Simulation summary

Compound; System; Method; Remark; Result
solid Hf(C14H25N2)2(NMe2)2 (C14H25N2 has SMILES CC(=NC1CCCCC1)[N-]C1CCCCC1); molecular solid, P21/c, 4 f.u. per primitive cell, assumed isostructural with the zirconium analogue; PBE0-D4//rev-vdW-DF2; the same calculation in rev-vdW-DF2 missed its lab check on differences between like compounds; "magnitude of the static lattice energy (vibrations neglected) 143.2 kJ mol⁻¹; Δ_subH at 298 K (approximated by static Δ_subE − 2RT) 138.2 kJ mol⁻¹; van der Waals (D4) contribution to the static-lattice sublimation energy 178.2 kJ mol⁻¹"
silicon vacancy close to the interface between a SiO₂ overlayer and 4H-SiC(11-20); 2.3 Å into the 4H-SiC from interface 1, at a site bonded to 4 C, Fermi level at the VBM of 4H-SiC, against Si; HSE06; "one site in one model; the defect moves or rebonds away from this site; a broken-symmetry spin state; not checked against measurements"; ΔHf (q = 0) 6.67 eV